At the r2SCAN+D3(BJ)-ATM level, a neutral phosphorus vacancy (V_P) (site 3 of 4) in Al1 Ga5 P6 (No. 25) (24-atom cell, μ_i = μ_i(pure element)) shows a formation energy E_f of 3.92 eV.